DFT results

| Crystal | Space group | Case | Method | Plasma frequency of the conduction electrons [eV] |
|---|---|---|---|---|
| tetragonal Rh-Cd-In compound Rh5Cd2In37 | P422, No. 89 | wavelength: 633, thickness: 10 | r2SCAN, from the optical spectrum | 2.75 |
| hexagonal palladium antimonide Pd2Sb | P6_3/mmc, No. 194 | - | r2SCAN, from the optical spectrum | 5.68 |
| orthorhombic ScZr2CTe | Cmcm, No. 63 | - | r2SCAN, from the optical spectrum | 2.79 |
| C15b MgCu4Sn | - | - | r2SCAN, from the optical spectrum | 4.27 |
| hexagonal calcium palladium silicide CaPd3Si2 | P6/mmm, No. 191 | wavelength: 633, thickness: 10 | PBEsol, from the optical spectrum | 5.35 |
| orthorhombic Tl2Te2Br | Amm2, No. 38 | - | r2SCAN+rVV10, from the optical spectrum | 5.27 |
| rhombohedral Pd-Hg-In compound Pd5HgIn4 | R-3m, No. 166 | wavelength: 800, thickness: 10 | PBEsol, from the optical spectrum | 7.36 |
| PdSn2 | Fm-3m | - | r2SCAN, from the optical spectrum | 6.67 |
| orthorhombic K-Au compound K2Au | Pnma, No. 62 | - | r2SCAN, from the optical spectrum | 2.57 |
| orthorhombic ordered LuMg0.5Cd1.5 | Pmm2, No. 25 | - | r2SCAN+rVV10, from the optical spectrum | 5.47 |
| tetragonal magnesium gallium germanide MgGa3Ge | P4/nmm, No. 129 | - | r2SCAN, from the optical spectrum | 6.29 |
| CsCl-type ScAu | - | - | r2SCAN, from the optical spectrum | 5.91 |
| cubic Sc-Mg-Cu compound ScMgCu4 | F-43m, No. 216 | wavelength: 633, thickness: 10 | PBE, from the optical spectrum | 4.57 |
| tetragonal barium zinc germanide BaZn2Ge2 | I4/mmm, No. 139 | - | r2SCAN, from the optical spectrum | 3.42 |
| Ti2InN | P63/mmc | - | r2SCAN+rVV10, from the optical spectrum | 3.41 |
| YNi2Ge2 | I4/mmm | - | r2SCAN+rVV10, from the optical spectrum | 4.99 |
| rhombohedral Ta2SiTe2 | R3m, No. 160 | - | r2SCAN+rVV10, from the optical spectrum | 2.17 |
| tetragonal yttrium selenide Y4Se5 | I4/m, No. 87 | - | r2SCAN, from the optical spectrum | 3.84 |
| hexagonal Li-Hg compound Li5Hg3 | P6_3/mcm, No. 193 | wavelength: 633, thickness: 10 | PBEsol, from the optical spectrum | 5.23 |
| cubic Zr-Ru-Zn compound ZrRu2Zn | Fm-3m, No. 225 | - | r2SCAN+rVV10, from the optical spectrum | 4.72 |
| Cr2AlB2 MAB phase | - | - | r2SCAN, from the optical spectrum | 2.84 |